1. Ca2Au9Sn in C2/m, Pd substituting for Au (6-fold site), 1 in 27: r²SCAN+SOC (remark: doubtful: it includes the strain energy of another functional's geometry) substitution energy -0.29 eV
2. tetragonal Pd2AuIn in P4/mmm, neutral H interstitial defect (H_i), 32-atom host supercell: DFT-HSE06 N(E) within ~0.4 eV of E_F 0.164 states/eV per atom